Simulation summary

Task: estimate the r²SCAN on HSE06 geometries result for the point defect La_Hf in HfO2 (space group Pca2_1) (charge 0, spin 1/2, about C1 symmetry, nucleus: La with 8 O at 2.29 to 2.97 Å, part of the defect, 2.32 Å from the atom with the most spin) (remark: a lower, rearranged state exists; the electron may be partly the host's own).
Answer: Voronoi atomic spin population ρ 0.033 electrons